DFT results

r²SCAN gives a Mg substitutional on Al neighboring a Ge substitutional on Al in corundum (Al2O3) (charge 0) (remark: such values missed their lab check, which had only other elements) an average change in aluminum 2p binding energy from its perfect-crystal value for 3 atoms 2.8 Å from the defect center (initial-state approximation) of -0.03 eV and an average change in aluminum 2p binding energy from its perfect-crystal value for 2 atoms 2.9 Å from the defect center (initial-state approximation) of 0.04 eV.